Task: estimate the r2SCAN+U result for Mg4NiO5 (P-3m1).
Answer: largest atomic moment 1.68 μB, magnetisation 0.00 T and lead of parallel spins over the best other order -90 meV per magnetic atom

Q: What does r²SCAN give for K3Na3Ni4O8 (potassium sodium nickel oxide) (#1) (remark: the magnetic order is undecided)?
A: The largest atomic moment is 0.37 μB, the magnetisation is 0.09 T and the lead of parallel spins over the best other order is 0.0 meV per magnetic atom.

Task: estimate the r²SCAN result for FeOF (#31).
Answer: largest atomic moment 3.69 μB, magnetisation 0.00 T and lead of parallel spins over the best other order -342 meV per magnetic atom
In experiments on FeOF (tetragonal, P42/mnm), the ordered moment is 4.8 μB (for Fe, neutron diffraction).

Q: What does r2SCAN+rVV10 give for MoNb2C2Cl2 (#166) (remark: the magnetic order is undecided)?
A: The largest atomic moment is 0.42 μB, the magnetisation is 0.04 T, the size of the spin polarisation at Fermi level is 9 % and the lead of parallel spins over the best other order is 0.0 meV per magnetic atom.

Q: What does r2SCAN+U give for Cs3NiO2(O2) (P21/c)?
A: The largest atomic moment is 1.33 μB, the magnetisation is 0.06 T and the lead of parallel spins over the best other order is -3.1 meV per magnetic atom.

Q: What does r²SCAN give for Na6AgF12 (sodium silver fluoride) (#2)?
A: The largest atomic moment is 0.48 μB.

Task: estimate the r²SCAN result for Co3RuB5 (cobalt ruthenium boride) (#2) (remark: the magnetic order is undecided).
Answer: largest atomic moment 0.66 μB, magnetisation 0.00 T, size of the spin polarisation at Fermi level 22 % and lead of parallel spins over the best other order -16 meV per magnetic atom

Q: What does r²SCAN give for CsMn4O8 (cesium manganese oxide) (#8)?
A: The largest atomic moment is 3.18 μB, the magnetisation is 0.08 T and the lead of parallel spins over the best other order is -9 meV per magnetic atom.

Task: estimate the r2SCAN+rVV10 result for Mn3Sb2S6 (#36).
Answer: largest atomic moment 4.25 μB, magnetisation 0.00 T and lead of parallel spins over the best other order -60 meV per magnetic atom

Q: What does r2SCAN+U+rVV10 give for murdochite-type MnNi6O8 (#225) (remark: the magnetic order is undecided)?
A: The largest atomic moment is 2.66 μB, the magnetisation is 0.24 T and the lead of parallel spins over the best other order is -96 meV per magnetic atom.

Task: estimate the r2SCAN+rVV10 result for CsZnPbSb (cesium zinc lead antimonide) (#139).
Answer: largest atomic moment 0.15 μB, magnetisation 0.00 T, size of the spin polarisation at Fermi level 0.00 % and lead of parallel spins over the best other order -17.9 meV per magnetic atom

Q: What does HSE06 give for NbMoO4 (niobium molybdenum oxide) (#113)?
A: The largest atomic moment is 1.60 μB, the magnetisation is 0.00 T and the lead of parallel spins over the best other order is -24 meV per magnetic atom.

Task: estimate the r2SCAN+U result for Pt2VO6 (platinum vanadium oxide) (#12).
Answer: largest atomic moment 0.86 μB and lead of parallel spins over the best other order -3 meV per magnetic atom

Q: What does r2SCAN+U give for CoMoO3(SeO3)·H2O (P-1)?
A: The largest atomic moment is 2.62 μB, the magnetisation is 0.00 T and the lead of parallel spins over the best other order is -3 meV per magnetic atom.

Q: What does r2SCAN+U give for PbV4O9 (lead vanadium oxide) (#85)?
A: The largest atomic moment is 0.70 μB, the magnetisation is 0.00 T and the lead of parallel spins over the best other order is -2 meV per magnetic atom.

Q: What does r²SCAN give for Sr2RhO4 (strontium rhodium oxide) (#142) (remark: the magnetic order is undecided)?
A: The largest atomic moment is 0.52 μB, the magnetisation is 0.12 T, the size of the spin polarisation at Fermi level is 100 % and the lead of parallel spins over the best other order is 1 meV per magnetic atom.